DFT results

crystal & symmetry & case & method & remark & result \\
\hline
reaction Co(CH3N(CH3)CH2CHN(CH3)CH3)Cl* → CoCl* + CH3N(CH3)CH2CHN(CH3)CH3* on Co(0001) & - & - & harmonic transition-state theory on r²SCAN+rVV10//rev-vdW-DF2 & the same calculation in rev-vdW-DF2 missed its lab check on barriers; an earlier saddle may be higher & log10 k$_f$(200 °C) in s⁻¹ 2.9; log10 k$_f$(300 °C) in s⁻¹ 4.7; log10 k$_f$(400 °C) in s⁻¹ 6.0 \\
the gas-phase ligand exchange Ti(CH3)Cl3 + SiH(CH3)3 → TiHCl3 + Si(CH3)4 & - & - & r²SCAN-D4//ωB97X-D3(BJ) & not checked against measurements & enthalpy of reaction at 298 K 20.2 kJ mol⁻¹ \\
interstitial H in non-crystalline In-Mg oxide of metal ratio In:Mg = 5:1 & - & mean across samples & HSE06 & a learned potential made the glass; not checked against measurements; the RPA puts such levels lower in energy & E$_{CBM}$ − ε(+1/-1) for the lowest-energy site at each q (hydride only at q = -1) -1.29 eV \\
hexagonal La$_2$O$_3$ & P$\bar{3}$m1 & silicon replacing lanthanum, charge 0, spin 1/2, about Cs symmetry, nucleus: La with 7 O at 2.33 to 2.84 Å, 3.8 Å from the atom with the most spin & HSE06 & hardly checked against measurements for such a metal; this charge is never the stable one; probably depends on the cell's size; the orbital term is left out, and may be large; the isotropic part lacks core polarization & principal ¹³⁹La hyperfine coupling of smallest magnitude 53.5 MHz; intermediate-magnitude principal value of the HFC tensor A(¹³⁹La) 59.3 MHz; principal ¹³⁹La hyperfine coupling of largest magnitude 70.7 MHz \\
acetylacetone (enol) adsorbed on GaN(0001), with three Cl for every four top Ga atoms & - & coverage 0.95 per nm², intact & r²SCAN+rVV10 & the slab has an unscreened polarization field & shortest nonbonded distance from H of the adsorbed species to Cl of the substrate surface 2.83 Å \\
Re_5 cluster on a 1T-PtSe$_2$ monolayer & - & not reacted with the substrate & r²SCAN+rVV10 & this method missed its lab check; rests on an intact structure that is metastable against reacting with the surface; the flat form isn't level & energy difference between heaped or upright and flat-lying structures (former minus latter) -1.62 eV \\
a-InGaZnO (In:Ga:Zn = 1:3:6) & - & Zn atom (with a share of the trapped electrons; neighbours O at 1.95, 2.01 and 2.04 Å; nearest metal In at 2.60 Å; 4.8 Å from the defect) at interstitial H (charge -1; as a hydroxyl; nearest metals Ga at 2.5 Å, Zn at 2.7 Å, Ga at 2.8 Å, Zn at 2.9 Å and In at 2.9 Å) & HSE06 on r²SCAN geometries & such values missed their lab check; a learned potential made the glass; metals trap two of the electrons, and in HSE06 such forms are almost never as stable as charge +1; includes a lasting rearrangement of the glass & C_Q(⁶⁷Zn) 19.7 MHz; quadrupolar asymmetry 0.47 \\
HfZrO4 & Pc & Al on Zr's site next to Ti on Hf's site, an ordered alloy, in its lowest form at each charge & DD-r²SCAN & the supercell may bias an open shell's anisotropy; not checked against measurements & rate of change of the formation energy with equibiaxial tensile strain in (001), charge -2, Fermi level at the top of the valence band 36 meV/%; dE_f/dε (uniaxial stress ∥ [100], tensile ε > 0, q = -2, E$_F$ = E$_{VBM}$) -6 meV/% \\
amorphous gallium zinc oxide with an atomic Ga:Zn ratio of 5:1 & - & Ga atom (neighbours O at 1.81, 1.82 and 1.87 Å; nearest metal Ga at 2.80 Å; 1.83 Å from the defect) with the most spin in its sphere at an O vacancy with one H 2.5 Å away (charge 0; as H on metal; the missing O was bonded to 2 Ga and 1 Zn; the metals nearest to the vacant site are Ga at 1.7 Å, Ga at 1.8 Å, Zn at 2.4 Å, Ga at 2.9 Å and Ga at 3.1 Å) & LAK on r²SCAN geometries & a learned potential made the glass; this form is never the stable one in HSE06 & l = 0 component of the spin population in the atom's PAW augmentation sphere 0.061 electrons; spin-up minus spin-down p occupancy of the atom's PAW sphere 0.102 electrons; on-site d spin population (PAW sphere) 0.013 electrons \\
splitting of AlH(CH$_2$CHCH$_2$)* into AlH* and CH$_2$CHCH$_2$* on the Ni$_2$Al$_3$(10$\bar{1}$1) surface with aluminum as the outermost layer & - & - & rev-vdW-DF2 & the saddle has no imaginary mode on a rigid slab; the barrier may be too low, as DFT didn't follow the whole path; the barrier may be far too high, as the path may not begin at the reactant's lowest pose & aluminum-carbon distance in the activated complex (bond being broken) 2.85 Å; total net Bader charge of the adsorbed species in the TS geometry -1.04 e; ZPVE correction to the forward barrier height 0.01 eV \\
bare Ru(0001) & - & band of the symmetric Ru-F stretch of F bonded to three Ru (one mode per cell) at the reacting site before the step WF5* → WF4* + F* (earlier: WF6 dissociates at its bond to F), 1.0 nm² cell & rev-vdW-DF2 & not checked against measurements & I$_{IR}$ per cell (E ⊥ surface) 5.1 km/mol \\
zero-bias MIM junction of FE Hf$_{0.5}$Zr$_{0.5}$O$_2$(001) (Pca2_1) with W(110) on both sides & - & 8 cation planes thick, ordered alloy, bcc W strained to fit the film, abrupt single-domain model, polarization counted from cubic fluorite, with Sr in place of all the outermost cations and 1 O removed for each outermost cation at its top interface, polarized away from the top interface, planes counted from the interface that the polarization points away from & r²SCAN+rVV10 & not checked against measurements & layer-resolved density of states at E$_F$ for cation layer 7 0.0083 per eV per cation; layer-resolved density of states at E$_F$ for cation layer 8 0.23 per eV per cation \\